Calculated properties

1. In2AlNP2 (Imm2), (010) surface, 5.9 Å film: HLE16 E_vac − E_VBM 5.47 eV